{"formula": "La2AgAuGa4", "sg": "Amm2", "xc": "PBEsol", "density of states N(E) averaged over approximately E_F ± 0.4 eV [states/eV per atom]": 0.380, "Voigt–Reuss–Hill shear modulus [GPa]": 45.38, "isotropic Young's modulus in the Voigt–Reuss–Hill (VRH) scheme [GPa]": 115.5, "highest zone-center phonon frequency of the computed cell [1/cm]": 212.2, "formation energy referenced to the Cmcm phases of LaAuGa2 and LaAgGa2 [meV atom⁻¹]": 2.077, "Poisson's ratio (Voigt–Reuss–Hill average)": 0.273}
{"formula": "CoNi(001) slab", "sg": "Pnma", "case": "d_slab = 9.9 Å", "xc": "HSE03", "remark": "doubtful: it includes the strain energy of another functional's geometry", "surface formation energy [J m⁻²]": 1.76}
{"formula": "L12-ordered CoPt3(111) slab", "case": "d_slab = 4.4 Å", "xc": "HSE06", "magnetic moment per atom [μB per atom]": 0.86}
{"formula": "RhTeBr", "sg": "P2_1/m", "case": "2D sheet, layer count 2", "xc": "EV93", "CBM effective mass [m0]": 0.28}
{"formula": "α-GeTe", "case": "vanadium incorporated on the Ge sublattice, on 1 of 16 sublattice sites", "xc": "r2SCAN", "remark": "doubtful", "energy of substitution [eV]": -0.55}
{"formula": "H4CdCN2OCl2", "sg": "P-1", "xc": "TASK", "computed maximum bandgap in the neighbourhood of the Fermi energy [eV]": 5.347, "computed HOMO-LUMO gap [eV]": 5.347}
{"formula": "Heusler MnFe2Al", "sg": "Fm-3m", "case": "Ni substituting for Mn, 1 in 8", "xc": "r2SCAN", "remark": "not the ground state; doubtful", "energy of substitution [eV]": -0.26}
{"formula": "GaAl3P2Sb2", "sg": "Cm", "case": "Se substituting for P (next to 2 Al and 2 Ga), 1 in 12", "xc": "r2SCAN+SOC", "remark": "doubtful", "energy of substitution [eV]": 0.36}
{"formula": "TaTcIrAl", "sg": "F-43m", "xc": "r2SCAN", "lattice parameter a [Å]": 6.197, "crystal density [g/cc]": 13.90, "mean nearest-neighbour (NN) spacing [Å]": 2.683, "separation of the closest pair of atoms [Å]": 2.683}
{"formula": "Na2ZrCl6", "sg": "R-3", "xc": "MS-PBEl", "computed energy gap [eV]": 4.02}
{"formula": "La5Pb3Sb", "sg": "P63/mcm", "case": "Sn substituting for Pb, 16.7% Sn", "xc": "HSE06", "density of states N(E) averaged over approximately E_F ± 0.4 eV [states/eV per atom]": 0.494}
{"formula": "Au5Ag4Al", "sg": "P4/mmm", "case": "Hg incorporated on the Al sublattice (Hg_Al), on 1 of 4 sublattice sites", "xc": "PBEsol", "energy of substitution [eV]": 1.40}